formula	space group	case	theory	remark	result	measured
Sn2Ge2S4Te3Se	-	free-standing 2D crystal	HSE	doubtful: this k-mesh is coarse for a metal	work function Φ 5.32 eV	-
Ge2N2O(010)	Cmc21, orthorhombic	11.6 Å slab	GGA-PBE	doubtful: it includes the strain energy of another functional's geometry	specific surface energy 1.43 J/m^2	-
PtPdGe	P1, triclinic	In at the Ge position (site 1 of 3), 1/9 substitution	r²SCAN	-	substitution energy E_sub 0.11 eV	-
WC-type NbN	P-6m2	(11-20) surface, 11.7 Å film	r2SCAN+rVV10	-	specific surface energy 3.53 J/m^2	-
CuS2(001)	Pa-3, cubic	5.8 Å slab	r2SCAN+D4	doubtful: it includes the strain energy of another functional's geometry	specific surface energy 0.48 J/m^2	-
Sc2AlN3(001)	Immm, orthorhombic	13.9 Å slab	GGA-PBE	-	specific surface energy 2.57 J/m^2	-
ReAg2Cl6	R-3	neutral Ag vacancy, 36-atom cell, from the pure elements	rVV10	not the ground state	energy of formation 0.48 eV	-
Ni2Pt2SiGe3	I4mm, tetragonal	-	GGA-PBEsol	-	ρ 11.16 g/cc; average nearest-neighbour interatomic distance 2.437 Å; unit cell dimension a 4.748 Å; c lattice constant 9.948 Å; avg. distance from Si to its 10 NNs 2.655 Å; avg. distance from Ge to its 10 NNs 2.660 Å	-
Sc4O3S3	R32, rhombohedral	-	SevenNet-l3i5 (machine-learned potential)	-	second-order elastic constant C44 43.56 GPa; VRH Poisson's ratio 0.337; longitudinal wave speed cL in a polycrystal 6.705 km/s; transverse wave speed cT in a polycrystalline solid 3.325 km/s; elastic Debye temperature θD 440.3 K	-
Ge5Si3	P3m1	-	rev-vdW-DF2	-	calculated max. energy gap near EF 0.370 eV; calculated energy of the lowest unoccupied state relative to the highest occupied state 0.370 eV	-
TiSb2(101)	I4/mcm, tetragonal	8.7 Å slab	LDA	doubtful: it includes the strain energy of another functional's geometry	specific surface energy 1.21 J/m^2	-
rock salt ZrN	Fm-3m, cubic	-	r²SCAN	-	formation enthalpy -1.94 eV per atom	formation enthalpy -87 kcal/mol (298 K)
PbSn4Se5	I4/mmm	(100) surface, 4.2 Å film	GGA-PBEsol	-	conduction band minimum below the vacuum level 3.60 eV	-
GeSe2	P-3m1	sheet, 1 layer	rev-vdW-DF2	-	work function Φ 5.76 eV	-
ordered MgS0.5Te0.5(11-20)	P3m1, trigonal	4.3 Å slab	GGA-PBEsol	-	VBM depth below vacuum 5.78 eV	-
NiSeS	P21/c	-	GGA-PBEsol	-	calculated VBM–CBM gap 0.00 eV	-
BiTlSeTe(11-20)	R3m, rhombohedral	8.7 Å slab	LDA	-	VBM depth below vacuum 4.80 eV	-
Al4Ga4In4Sb11As	P3m1, trigonal	-	GGA-PBEsol	-	unit cell dimension a 8.824 Å; c lattice constant 10.78 Å	-
Ag3Ni2(100)	C2/m, monoclinic	7.6 Å slab	revPBE	-	net magnetization 0.06 μB/atom	-
Sc3In2Ga3BAl3N12	P3	-	r²SCAN	-	ρ 4.845 g/cc; average nearest-neighbour interatomic distance 1.896 Å; unit cell dimension a 5.623 Å; c lattice constant 10.43 Å; avg. distance from Ga to its 4 NNs 1.960 Å; avg. distance from In to its 4 NNs 2.169 Å	-
Cd3S2Se	P3m1	Ga substituting for Cd (site 5 of 6), 1 in 18	LDA	doubtful: it includes the strain energy of another functional's geometry	substitution energy E_sub 0.68 eV	-
TaVC2	P-6, hexagonal	-	revPBE	-	formation enthalpy -0.06 eV per atom	-
Ni2CuAl3	P4mm	neutral Ni-on-Cu antisite, 24-atom cell, from the pure elements	r²SCAN	doubtful: it includes the strain energy of another functional's geometry	energy of formation -0.30 eV	-
Al4Ga5InSb10	Pm, monoclinic	-	GGA-PBEsol	-	avg. distance from Ga to its 4 NNs 2.658 Å; avg. distance from In to its 4 NNs 2.772 Å	-